Simulation summary

## Th4TiGe4MoN14 in Cm, (021) surface
r2SCAN results
remark: may be polar
surface formation energy: 1.51 J m⁻²

## Cs6ZnTl6Ge6 in R-3, (0001) surface
r2SCAN results
surface formation energy: 0.19 J m⁻²

## Au3Hg (110) in #221
r2SCAN results
surface formation energy: 0.67 J m⁻²

## Pt4ZnSi3 (110) in #31
PBEsol results
surface formation energy: 1.66 J m⁻²

## Tm6BiO12 in R-3, (0001) surface
r2SCAN results
surface formation energy: 0.96 J m⁻²

## β-tungsten monoboride (111)
r2SCAN results
surface formation energy: 2.32 J m⁻²

## Cs4Al2O4(O2) in #2, (100) facet
r2SCAN results
surface formation energy: 0.10 J m⁻²

## Zr6Ta2O17 in Ima2, (101) surface
r2SCAN results
surface formation energy: 1.64 J m⁻²

## CsRbCd3Te4 (211) in #46
r2SCAN+rVV10 results
surface formation energy: 0.37 J m⁻²

## beta-manganese(IV) oxide (100) in #136
r2SCAN results
surface formation energy: 1.49 J m⁻²

## sodium bismuth disulfide (NaBiS2) in #166, (21-34) facet
r2SCAN results
surface formation energy: 0.38 J m⁻²

## Mo3SiC (130) in #63
r2SCAN results
surface formation energy: 1.45 J m⁻²

## CsGa5Te8 in I-4m2, (211) surface
r2SCAN+rVV10 results
remark: may be polar
surface formation energy: 0.45 J m⁻²

## Ag2HgGeSeS3 in Cm, (110) surface
r2SCAN results
surface formation energy: 0.30 J m⁻²

## CsBe2SbF8 (11-22) in #147
r2SCAN+rVV10 results
surface formation energy: 0.18 J m⁻²

## BeAl2SiAs4 (121) in #82
r2SCAN results
surface formation energy: 0.98 J m⁻²